Simulation summary

When TaO2(100)/Cu(110), lattice match 3 is calculated with r²SCAN+rVV10, the work of separation is 0.925 J/m², the shortest distance across is 1.93 Å and the contact potential is -0.130 eV.

We ran r²SCAN+rVV10 on Fm-3m Pd(111) on I41/amd LuVO4(100), fit 2 and found that its shortest distance across is 2.08 Å and its interface dipole is 0.271 eV.